compound	symmetry	method	volume per atom [Å^3/atom]
monoclinic NaCr2F6	#4	r²SCAN+U	12.9